Simulation summary

At the LDA (VWN) level, a freestanding sheet of WSTe (R3m) (1 layer) shows a calculated minimum direct energy gap of 1.653 eV.
According to DFT-PBE, nitrogen incorporated on the oxygen sublattice (site 2 of 10) in Ta₂NbVO₁₀ (Pm) (5% N) has a net spin magnetisation per cell of 1 μ_B and a largest local spin magnetic moment μ_spin of 0.515 μ_B.
At the vdW-DF-C09 level, the (100) surface of Ta₄NbC₅ (C2/m) (4.6 Å film) shows an electron work function of 4.3 eV.
According to PBE0@PBE, the (110) surface of MgCdTe2 (I-42d) (6.9 Å film) has a calculated bandgap of 3.3 eV.
At the PBE+D3(BJ) level, a sheet of PtPBr (P3m1) (2 layers) shows a cleavage energy of 0.4 J/m².
At the MACE-MPA-0 (machine-learned potential) level, SrAg2O2 (I41/amd) shows a stiffness matrix element C11 of 76.79 GPa, a stiffness matrix element C12 of 31.13 GPa, a stiffness matrix element C13 of 55.64 GPa, a stiffness matrix element C33 of 175.2 GPa, a stiffness matrix element C44 of -42.33 GPa and a highest Γ-point phonon frequency of the simulation cell of 514.2 1/cm.
At the HSE06@PBE level, a freestanding sheet of HfSSe (P3m1) (3 layers) shows a calculated minimum direct energy gap of 2.490 eV.
According to HSEsol, phosphorus incorporated on the oxygen sublattice (next to 4 Mg and 2 Zn) in Mg₆CrZnO₈ (P4/mmm) (1 in 16) has a net spin magnetisation per cell of 7 μ_B and a largest local spin magnetic moment μ_spin of 2.817 μ_B.
At the revPBE level, TaNbAsP (Imm2) shows a mean density of states in a window of roughly ±0.2 eV centred on EF of 0.172 states/eV per atom.
At the AM05 level, a neutral Al-on-Ni antisite in NiCuAl2 (P4/mmm) (32-atom cell, from the pure elements) (remark: doubtful: it includes the strain energy of another functional's geometry) shows a defect formation energy of 2.3 eV.
According to MACE-MPA-0 (machine-learned potential), CsRbSnClI5 (Imm2) (remark: doubtful: the cell and its end members may not have kept one structure) has an energy of mixing ΔE_mix (reference states: Cs₂SnClI₅ and Rb₂SnClI₅, both in space group I4mm) of 0.207 meV per atom.
At the revTPSS level, tin incorporated on the indium sublattice in In₄Sb₃As (P4̄3m) (1 in 16) (remark: doubtful: it includes the strain energy of another functional's geometry) shows a ΔE_sub of 0.3 eV.
At the AM05 level, the (112̄0) surface of WZ AlAs (10.0 Å film) shows an E_vac − E_CBM of 3.7 eV. Experimentally, AlAs (zincblende, F-43m) has an electron affinity of 3.5 eV (298 K).
At the HSE06@PBE level, a freestanding sheet of Nb₂SeS₃Br₄ (Cm) (2 layers) shows a calculated bandgap of 2.2 eV.
According to DFT-r2SCAN, a neutral hafnium interstitial in Hf₃Ge₂ (P4/mbm) (40-atom cell) has a maximum host-atom displacement of 0.740 Å.
At the PBE+U level, the (010) surface of ZrTiO4 (P21/m) (5.8 Å film) shows an IP of 7.4 eV.